Within r2SCAN on HSE06 geometries, Ge on Zr's site next to Nb on Zr's site in monoclinic ZrO2 (P21/c) (charge -2, spin 1/2, about C1 symmetry, nucleus: Nb with 7 O at 2.00 to 2.28 Å, part of the defect and with the most spin) (remark: transition-metal guests' couplings missed their lab check; much of the isotropic part may be the PAW potential's error; the PAW potential put a test molecule's isotropic part far off; the orbital term is left out, and may be large; in a test radical the isotropic part was over 25% off the all-electron value) is found to have an isotropic part of the ⁹³Nb hyperfine tensor of -268 MHz.